Calculated properties

Cu (Fm-3m), interstitial C paired with Ir substituting for Cu, 1.89 Å pair in a 108-site cell, 4 host atoms common to both first shells, C–Cu coordination number 5; r2SCAN meta-GGA; shortest C-Cu distance 1.90 Å